Calculated properties

Crystal & System & Functional & Remark & Electron affinity [eV] \\
\hline
W2MoS3Se3 & free-standing 2D crystal & HSE03 & doubtful & 3.64 \\